DFT results

Compound; Symmetry; System; Functional; Remark; Substitution energy [eV]
Cs3MoO3F3; No. 146; Ta substitutional on Mo, substituted fraction x = 1/4; HSE; -; -0.6
C15 NbCr2; Fd-3m; Na substituting for Nb, 1 in 8; LAK; doubtful: it includes the strain energy of another functional's geometry; 3.6
CrAl3; No. 139; Mn substitutional on Cr, substituted fraction x = 1/8; GGA-PBEsol; -; -0.4
La4PtSeS2; No. 10; I substitutional on Se, substituted fraction x = 1/4; PET-OMat-S (machine-learned potential); -; 1.8
CaPd2Zn2; No. 127; Pt substitutional on Pd, substituted fraction x = 1/12; vdW-DF-cx; doubtful: it includes the strain energy of another functional's geometry; -0.4
MgPd7As2Te2; No. 139; Cl substitutional on Te, substituted fraction x = 1/4; r²SCAN; doubtful; 0.2
YWN3; No. 6; S substitutional on N (site 2 of 3), substituted fraction x = 1/21; r²SCAN; -; 0.4
Pb2AlNbO6; No. 225; Bi substitutional on Pb, substituted fraction x = 1/8; PET-OMat-S (machine-learned potential); -; 0.7
ScCuSe2; No. 10; Te substitutional on Se (next to 2 Cu and 3 Sc), substituted fraction x = 1/16; HSE; doubtful: it includes the strain energy of another functional's geometry; 0.9
TiCoNiAl; F-43m; Pt substituting for Co, 1 in 8; r²SCAN; doubtful: the cells may be in different spin or electronic states, so their differences needn't come from the stated change; -2.9
hcp Ru; -; substitutional As dopant, substituted fraction x = 1/36; HSE; -; 0.5
In3GaP4; P-4m2; Ge substituting for Ga, 1 in 4; r²SCAN; doubtful; 1.5
Sr3Au4Cu2; No. 12; Ag substitutional on Cu, substituted fraction x = 1/6; GGA-PBEsol; -; -0.2
hexagonal Nb5Si3; -; Sb substitutional on Si, substituted fraction x = 1/12; HSE; -; 1.3
LaNiGe3; No. 107; Sb substitutional on Ge (5-fold site), substituted fraction x = 1/15; r²SCAN+SOC; doubtful: it includes the strain energy of another functional's geometry; 0.6
Y2Pd5Si2; No. 123; Sn substitutional on Si, substituted fraction x = 1/8; HSE; doubtful: it includes the strain energy of another functional's geometry; 1.1